Calculated properties

LaAuAgGe2 [I-4m2] was studied in PET-OMAD-S (machine-learned potential), where its G_Hill equals 36.84 GPa, its Young's modulus E in the Hill approximation equals 97.46 GPa, its stiffness matrix element C11 equals 140.7 GPa, its stiffness matrix element C12 equals 52.64 GPa, its stiffness matrix element C13 equals 75.41 GPa and its stiffness matrix element C33 equals 138.9 GPa.